Crystal & Space group & Case & Method & Result & measured \\
\hline
BaMgAgGa2 & #22 & - & r²SCAN & N(E) within ~0.4 eV of E_F 0.510 states/eV per atom & - \\
Ta4WTe10 & #160 & - & N12 & N(E) within ~0.4 eV of E_F 0.597 states/eV per atom & - \\
AgCuHgGeSe4 & #40 & -1.2% uniaxial strain parallel to [100] & GGA-PBEsol & N(E) within ~0.4 eV of E_F 0.385 states/eV per atom; E_strain 0.467 meV/atom; uniaxial stress (tension positive) -0.450 GPa & - \\
PdGe2 & Cmce & - & HSE & N(E) within ~0.4 eV of E_F 0.295 states/eV per atom & - \\
HfSnSi4CGe5 & #146 & - & LDA & N(E) within ~0.4 eV of E_F 0.447 states/eV per atom & - \\
Hf3ScGe4Sb4 & P-1 & - & r²SCAN & N(E) within ~0.4 eV of E_F 0.382 states/eV per atom; ΔE relative to the I4mm configuration 0.511 meV/atom & - \\
zinc diarsenide & #205 & - & r²SCAN+D4 & N(E) within ~0.4 eV of E_F 0.507 states/eV per atom & - \\
Ti2TaNbNi2Ga10 & #139 & with the lattice vectors of Ti2TaNbNi2Al10 & GGA-PBEsol & N(E) within ~0.4 eV of E_F 0.698 states/eV per atom & - \\
Ta6CN5 & #38 & - & HSE & N(E) within ~0.4 eV of E_F 0.109 states/eV per atom & - \\
Mo2WCo5Ni4 & Pmm2 & at 6 GPa & TM & N(E) within ~0.4 eV of E_F 1.128 states/eV per atom & - \\
C18H12N2Se2 & #2 & - & HLE17 & N(E) within ~0.4 eV of E_F 0.068 states/eV per atom & - \\
Ca4ZnCd & #129 & - & vdW-DF-cx & N(E) within ~0.4 eV of E_F 0.758 states/eV per atom & - \\
Y5Ti3N8 & #166 & - & AM05 & N(E) within ~0.4 eV of E_F 0.282 states/eV per atom & - \\
MnCo3Ga2 & #164 & pressurized to 3 GPa & r²SCAN & N(E) within ~0.4 eV of E_F 0.592 states/eV per atom; DOS spin polarization near E_F 20.64 %; maximum local spin moment 3.218 μB & - \\
Rh4CoNiAl6 & #12 & - & SOGGA11 & N(E) within ~0.4 eV of E_F 0.476 states/eV per atom & - \\
UPdSb2 & #129 & - & HSE & N(E) within ~0.4 eV of E_F 0.490 states/eV per atom; maximum local spin moment 2.507 μB & - \\
Pd3Ni3Ag2AuSn6 & #146 & - & r²SCAN+SOC & N(E) within ~0.4 eV of E_F 0.336 states/eV per atom & - \\
MnRu4Pb3 & #139 & - & HISS & N(E) within ~0.4 eV of E_F 0.306 states/eV per atom; maximum local spin moment 4.460 μB & - \\
spinel MgTi2O4 & - & -2.4% uniaxial strain parallel to [111] & GFN1-xTB (tight binding) & N(E) within ~0.4 eV of E_F 1.084 states/eV per atom; E_strain 2.441 meV/atom; uniaxial stress (tension positive) -3.733 GPa & - \\
Ti3GaN2 & P63/mmc & at 7.5 GPa & MGGAC & N(E) within ~0.4 eV of E_F 0.450 states/eV per atom & - \\
TiVMn2S8 & #2 & - & HSE & N(E) within ~0.4 eV of E_F 0.089 states/eV per atom; DOS spin polarization near E_F 85.77 %; maximum local spin moment 3.398 μB & - \\
CoNiV2Sb4 & P312 & - & GAM & N(E) within ~0.4 eV of E_F 0.854 states/eV per atom; DOS spin polarization near E_F 12.95 %; maximum local spin moment 2.248 μB & - \\
TiRh4Zn2Ge & P4/mmm & P4/mmm order with 33% unlike pairs & HSE & N(E) within ~0.4 eV of E_F 0.206 states/eV per atom & - \\
Mg2Pt9Au & #123 & - & MS-B86bl & N(E) within ~0.4 eV of E_F 0.744 states/eV per atom & - \\
NpSn3 & #123 & +1.5% isotropic strain within the (100) plane & PBEsol+SOC & N(E) within ~0.4 eV of E_F 1.478 states/eV per atom; maximum local spin moment 3.243 μB; magnitude of the largest atomic orbital magnetic moment 2.959 μB & unstrained NpSn3 (Pm-3m): ordered moment = 0.28 μB (for Np) \\
TiSnNbS6 & #163 & - & r²SCAN+rVV10 & N(E) within ~0.4 eV of E_F 0.252 states/eV per atom & - \\
TiNb2Ru4Al & #166 & ordered R-3m structure with 50% unlike-atom pairs & HSE & N(E) within ~0.4 eV of E_F 0.274 states/eV per atom & - \\
VWMoPd & P4mm & P4mm order with 43% unlike pairs & SOGGA & N(E) within ~0.4 eV of E_F 0.690 states/eV per atom & - \\
Co6GaAl5 & #65 & (001)-plane biaxial strain: +1%, cell clamped out of plane & optPBE-vdW & N(E) within ~0.4 eV of E_F 0.534 states/eV per atom & - \\
Ga2SbNAs2 & P3m1 & - & r²SCAN & N(E) within ~0.4 eV of E_F 0.270 states/eV per atom & - \\
Ca3Ag2Sn2Sb4 & #164 & - & r²SCAN+rVV10 & N(E) within ~0.4 eV of E_F 0.151 states/eV per atom & - \\
Ba3Bi2P4 & C2/c & on the lattice of Ba3In2P4 & r²SCAN & N(E) within ~0.4 eV of E_F 0.329 states/eV per atom & - \\